Q: What does PBE0-D3(BJ) give for the gas-phase reaction Ti(MeCp)H3 → Ti(MeCp)H2 + H?
A: The r(Ti-H), leaving ligand, reactant geometry is 1.714 Å, the total Mayer-Wiberg bond order to the leaving ligand is 0.83, the compliance-based force constant of the bond that breaks is 162 N/m, the Σq_Bader over the atoms of the leaving ligand, reactant state is -0.50 e and the bond snapping energy (electronic, unrelaxed fragments) is 255 kJ mol⁻¹.

Task: estimate the PBE0-D3(BJ) result for the gas-phase reaction TiCpH3 → TiCpH2 + H.
Answer: r(Ti-H), leaving ligand, reactant geometry 1.711 Å, total Mayer-Wiberg bond order to the leaving ligand 0.83, compliance-based force constant of the bond that breaks 163 N/m, Σq_Bader over the atoms of the leaving ligand, reactant state -0.49 e and bond snapping energy (electronic, unrelaxed fragments) 252 kJ mol⁻¹